Computed values

GGA-PBEsol gives LaMoN3 [P21/m] (+1% biaxial strain in the (001) plane) a theoretical energy gap of 1.29 eV. HSE predicts that LuNOV [P4/mmm] (+3% biaxial strain in the (001) plane) has a theoretical energy gap of 2.10 eV. PBEsol+D3 predicts that copper aluminium ditelluride [P4_2/m] has a theoretical energy gap of 1.58 eV. In the lab, CuAlTe2 (I-42d) shows a band gap of 2.06 eV. HSE gives TaTiNb5Pd [Immm] a theoretical energy gap of 0.00 eV. optPBE-vdW gives SeTi2 [P6_3/mmc] a theoretical energy gap of 0.00 eV. HSE gives Cu4NiSn [C2] a theoretical energy gap of 0.00 eV. r2SCAN+SOC gives AsSe5Zr4 [C2/m] (+2.4% biaxial strain in the (001) plane) a theoretical energy gap of 0.00 eV. HSE predicts that magnesium indate [Cmce] (on the lattice of MgLa2O4) has a theoretical energy gap of 1.58 eV. HSE06+D3(BJ) predicts that S2SeSr2Te [Pm] has a theoretical energy gap of 0.00 eV. r2SCAN0 predicts that ZrMo2O8 [P-3m1] has a theoretical energy gap of 5.60 eV. HSE predicts that Sc6O [P-31m] has a theoretical energy gap of 0.00 eV. HSEsol predicts that F6ITl [R-3m] (on the lattice of CsIF6) has a theoretical energy gap of 4.82 eV. HSE gives As3Nb4PRh4 [Pm] a theoretical energy gap of 0.00 eV. PBEsol0 predicts that Ga4Se3Te [Cm] (+2.4% uniaxial strain along [010], other dimensions held) has a theoretical energy gap of 1.89 eV. GGA-PBEsol predicts that GaSe2Te2YZn [C2] has a theoretical energy gap of 1.04 eV. HSE gives chromium disulfide [I-42d] a theoretical energy gap of 0.00 eV.